Computed values

| formula | symmetry | system | theory | remark | result |
|---|---|---|---|---|---|
| MoO2F2* → MoO2F* + F* on Mo(110) precovered with 10.7 O/nm² | - | slab area 1.12 × 10⁻¹⁴ cm² per cell | rev-vdW-DF2 | the layer has a lower arrangement that the search missed; the layer rearranges into a higher form than its reference, and a lower one may exist | stretched Mo-F bond length in the TS geometry (bond breaking) 2.00 Å; imaginary frequency of the transition state (magnitude, rigid slab) 103 cm^-1; net Bader charge on the adsorbate in the activated complex -1.61 e; zero-point energy correction to the forward activation energy -0.01 eV |
| near-interface Ga vacancy, SiO2 on the polar faces of Al0.25Ga0.75N | - | 0.8 Å into the Al0.25Ga0.75N from interface 1, the metal face, (0001), of Al0.25Ga0.75N against SiO2, at a site bonded to 3 N + 1 O | HSE06 | one site in one model | M_tot (spin) for charge state -3 0.00 μ_B; shortest O–N separation across the vacancy, charge state -3 2.74 Å |
| Pt (platinum) | Fm-3m | (7 -1 1) free surface, stepped surface with (100) terraces, unreconstructed | PBEsol | not checked against measurements | surface energy 2.22 J/m² |
| C substituting for O, with H added, near the a-Al2O3/a-InGaZn4O7 interface | - | in the amorphous InGaZn4O7, 6.6 Å away from interface 1 | TASK | one site in one model; one charge is only metastable; the glass itself may hold the carrier; the passivant doesn't stay bonded at the defect; includes a wider rearrangement of the stack; an unsure charge correction; its depth differs with its charge; the same calculation in HSE06 missed its lab check | +5/+4 trap level above the valence band edge of amorphous InGaZn4O7 2.75 eV |
| In-Ga-Zn oxide (amorphous, 2:1:2 metal atomic ratio) | - | O atom (bonded to 2 In and 1 Ga; 3.59 Å from the defect) at interstitial H (charge -1; as a hydroxyl; nearest metals Ga at 2.3 Å, Ga at 2.5 Å, Ga at 2.6 Å, Zn at 2.6 Å and In at 2.6 Å) | LAK on r2SCAN geometries | such values missed their lab check; a learned potential made the glass; metals trap two of the electrons, and in HSE06 such forms are almost never as stable as charge +1; includes a lasting rearrangement of the glass | C_Q(¹⁷O) 5.68 MHz |
| reaction Co(tmeda)Cl2* → Co(CH3N(CH3)CH2CHN(CH3)CH3)Cl2* + H* on Si-terminated CoSi2(111) precovered with 8.1 H per nm² | - | 1.49 nm² cell, tmeda: tetramethylethylenediamine | harmonic transition-state theory on rev-vdW-DF2 | this method missed its lab check on clean surfaces' barriers; the layer has a lower arrangement that the search missed; the barrier may be too low, as DFT didn't follow the whole path; may be too fast, as any rise to the separated fragments isn't counted | log10 of the probability of reaction per impinging gas molecule at 300 °C, provided the layer does not block it -0.1 |
| reaction Ru(C6H6)(chd)* + O* → Ru(cyclo[CCHCHCHCHCH])(chd)* + OH* on Ru(10-15) precovered with 5.9 O per nm² | - | 1.69 nm² cell, chd: 1,3-cyclohexadiene | optB88-vdW//rev-vdW-DF2 | the same calculation in rev-vdW-DF2 missed its lab check on clean surfaces' barriers; the layer rearranges into a higher form than its reference, and a lower one may exist; an adsorbate's ring lies on the surface, and has nearly left its metal; the search may have missed a lower arrangement of the layer | ΔE‡ from the separately adsorbed reactants 1.35 eV |
| GaEt3 adsorbed on bare β-Si3N4(0001) | - | coverage 0.67 per nm², reacted: split into GaC2H5 (on N) and 2 × C2H5 (on Si), 2 Ga-C bonds opened | ωB97M-V//r2SCAN+rVV10 | not checked against measurements; the surface is metastable, as it has a lower form; other products may be lower | reactive chemisorption energy, gas-phase reference (negative = exothermic) -5.94 eV |
| amorphous In-Zn-O with In:Zn = 1:5 | - | In atom (bonded to 6 O; 3.94 Å from the defect) at an O vacancy holding one H (charge -1; as H on metal; the missing O was bonded to 1 In and 3 Zn; nearest metals Zn at 1.9 Å, Zn at 2.0 Å, Zn at 2.1 Å, In at 2.6 Å and Zn at 3.1 Å) | r²SCAN | not checked against measurements; a learned potential made the glass; metals trap two of the electrons, and in HSE06 such forms are almost never as stable as charge +1; without the cell's charged background, about 0.2 eV higher per unit of positive charge; with the core hole its sign may differ | initial-state ΔBE(In 1s) vs. the In mean in the defect-free film -0.21 eV; initial-state In 1s core-level binding energy shift relative to the same atom in the defect-free structure 0.03 eV |
| clean In0.5Ga0.5As(110) | - | P atom (bonded to 3 H, and to Ga of the surface) of intact adsorbed PH3, at a coverage of 0.69/nm² | HSE06 ΔSCF on r2SCAN+rVV10 geometries | not checked against measurements; the alloy is an ordered stand-in | E_B(P 2p3/2) − E_B(P 2p3/2 of P bonded to 3 H in gas-phase PH3) -0.78 eV |
| GaAs (gallium arsenide) | - | point defect N_i, charge-state-specific ground-state geometry | DD-r2SCAN | - | relaxation volume ΔV_rel of the -1 charge state, Fermi energy at the valence band edge 10.7 Å3; relaxation volume for q = -1, E_F at the CBM -7.4 Å3; lowest (most negative or least positive) strain derivative of the formation energy among defect orientations, (001) biaxial tension, charge state -1, Fermi level at the valence band maximum -116 meV/%; upper bound over defect orientations of the formation energy change per unit tensile biaxial strain in the (001) plane, charge -1, Fermi level at VBM 59 meV/%; dE_f/dε for uniaxial stress ∥ [110] (ε > 0 in tension, q = -1, E_F = E_VBM, min. over orientations) -66 meV/%; upper limit over orientations of the formation energy vs. tensile strain slope, uniaxial stress along [110], charge -1, Fermi energy at the valence band edge 52 meV/% |
| CoSi (cobalt monosilicide) | P213 | point defect He_i, lowest-energy site, relative to He gas | PBEsol on rescaled r2SCAN geometries | not checked against measurements | heat of solution without zero-point correction 5.69 eV; dissolution energy with r2SCAN zero-point correction 5.81 eV |
| HfSiO4 | I41/amd | F on O's site next to Y on Hf's site, in its lowest form at each charge | HSEsol | the supercell may bias an open shell's anisotropy; not checked against measurements | sensitivity of the defect formation energy to biaxial tensile strain in the (001) plane, charge state +1, electron chemical potential at the VBM -197 meV/%; dE_f/dε for uniaxial stress ∥ [100] (ε > 0 in tension, q = +1, E_F = E_VBM, min. over orientations) -126 meV/%; upper limit over orientations of the formation energy vs. tensile strain slope, uniaxial stress along [100], charge +1, Fermi energy at the valence band edge -60 meV/% |
| alpha-Al2O3 | R-3c | Mo on Al's site, net spin 2 μB at charge +1 and 3 μB at charge 0 | HSE06 | such barriers missed their lab check, and real ones can be far lower | classical barrier for hole capture at charge state 0 (configuration-coordinate diagram) 1.35 eV; Marcus activation energy for hole capture by the defect in charge state 0 1.25 eV |
| single chromium atom on the (111) face of copper | - | - | r2SCAN+rVV10 | this method missed its lab check on barriers | adatom migration barrier for hopping in the most favorable direction 0.026 eV |
| amorphous InGaZnO4 of low density (5.53 g/cm³) | - | O atom (neighbours Ga at 1.81 Å (which has 4 O), Ga at 1.83 Å (4 O), In at 2.26 Å (3 O); 2.77 Å from the defect) at an O vacancy with one H 2.5 Å away (charge -1; as H on metal; the missing O was bonded to 4 In; the metals nearest to the vacant site are In at 1.9 Å, In at 2.0 Å, In at 2.5 Å, In at 2.7 Å and Ga at 3.6 Å) | LAK ΔSCF on r2SCAN geometries | not checked against measurements; a learned potential made the glass; metals trap two of the electrons, and in HSE06 such forms are almost never as stable as charge +1; includes a lasting rearrangement of the glass; without the cell's charged background, about 0.2 eV higher per unit of positive charge | O 1s core-level shift (CLS) from the mean O binding energy in the pristine film 0.14 eV |
| IrF6 adsorbed on Ir(211) with a precoverage of 7.3 CO nm⁻² | - | slab area 1.09 × 10⁻¹⁴ cm² per cell | rev-vdW-DF2 | this method missed its lab check on clean surfaces; an adsorbed state may be short-lived; the layer has a lower arrangement that the search missed; it binds differently on the clean surface | adsorption energy relative to that on the clean surface (positive = destabilized) 0.38 eV |
| In-Ga-Zn oxide (amorphous, 5:1:6 metal atomic ratio) | - | O atom (bonded to 2 In and 2 Zn; 3.80 Å from the defect) at interstitial H (charge -1; as H on metal; nearest metals Zn at 1.6 Å, In at 2.0 Å, Zn at 2.4 Å, Zn at 2.6 Å and Zn at 3.2 Å) | r²SCAN | not checked against measurements; a learned potential made the glass; usually not the lowest form at this charge; includes a lasting rearrangement of the glass; without the cell's charged background, about 0.2 eV higher per unit of positive charge; with the core hole its sign may differ | initial-state ΔBE(O 1s) vs. the O mean in the defect-free film -0.05 eV; initial-state O 1s core-level binding energy shift relative to the same atom in the defect-free structure 0.07 eV |
| the reaction HCl* → Cl* + H* on Si-terminated MnP-type RhSi(011) (axes b < a < c) precovered with 8.8 Cl per nm² | - | 1.58 nm² cell | optB88-vdW//rev-vdW-DF2 | the same calculation in rev-vdW-DF2 missed its lab check on clean surfaces' barriers; the saddle has no imaginary mode on a rigid slab; any barrier to entering the layer is left out | TS energy vs. gas-phase reactant 0.29 eV |
| amorphous Ga2O3 | - | Ga atom (bonded to 5 O at 1.87 to 2.09 Å), sample 5, generated by quenching, no defect introduced | LAK on r2SCAN geometries | such values missed their lab check; a learned potential made the glass | ⁷¹Ga QCC (C_Q) -14.1 MHz |
| 4H-silicon carbide | - | Ga_Si–F_i center, polytype 4H, total charge Q = 0, local symmetry Cs | HSE06 at r2SCAN's lattice | - | F–C bond length at the defect 1.443 Å |
| an N vacancy with added F near the interface of h-BN on monolayer MoS2 | - | 1.8 Å into the h-BN from interface 1 | r2SCAN+rVV10 | one site in one model; includes a wider rearrangement of the stack; not checked against measurements | binding energy (positive if bound) relative to interstitial F 3.2 Å into the h-BN (Fermi level at the VBM of monolayer MoS2) 4.59 eV; binding energy (positive if bound) relative to interstitial F 3.2 Å into the h-BN (Fermi level at mid-gap of monolayer MoS2) 3.17 eV |
| slab model of the tetragonal Hf0.5Zr0.5O2 (112) surface (P42/nmc, free-standing, 8 cation layers) | - | hkl for a 3.6 × 3.6 × 5.2 Å cell, Hf/Zr planes alternating, 1 × (O → NH) per face per 37 Å² | r2SCAN+rVV10 | not checked against measurements; it may have no barrier to the lower form; only metastable | average bond length d_avg in cation layer 1 from the surface (mean of both sides of the slab) 2.107 Å; average bond length d_avg in cation layer 2 from the surface (mean of both sides of the slab) 2.131 Å; average bond length d_avg in cation layer 3 from the surface (mean of both sides of the slab) 2.170 Å; average bond length d_avg in cation layer 4 from the surface (mean of both sides of the slab) 2.135 Å |
| Si (silicon) | Fd-3m | Se substituting for Si at the 90° Shockley partial, Burgers vector 1/6⟨112⟩, line along ⟨110⟩, glide plane (111), core structure: glide set, with the double-period reconstruction, one defect per 15.4 Å of line | HSE06 on r2SCAN geometries | not checked against measurements | stable q (core site, E_F − E_V = E_g/2) 0.00 e; most stable charge state in the bulk with the Fermi level at mid-gap 1 e; core-site defect level (+2/+1) above bulk E_v 0.20 eV; core-site defect level (+1/0) above bulk E_v 0.42 eV; ε(+2/+1) − E_VBM in the bulk 0.56 eV; ε(+1/0) − E_VBM in the bulk 0.92 eV |